With r2SCAN+D3(BJ), we obtain for ZnSnO3 (space group P4/mbm) an average electron effective mass of 0.19 mₑ.

With DFT-LDA, we obtain for KLaTi2O6 (space group Amm2) an average electron effective mass of 0.56 mₑ.

With DFT (r2SCAN), we obtain for CsRb2CdF5 (space group Immm) an average electron effective mass of 0.50 mₑ.

Calculations on CaSeO3 (space group P2_1/c, No. 14) (-1.5% biaxial strain in the (010) plane) with DFT (PBEsol) yield an average electron effective mass of 1.22 mₑ.